Calculated properties

Q: What does MACE-MPA-0 (machine-learned potential) give for Ir4Pd3Au3 in Pmmm (1 + 1 superlattice)?
A: The volume is 15.6 Å³ per atom.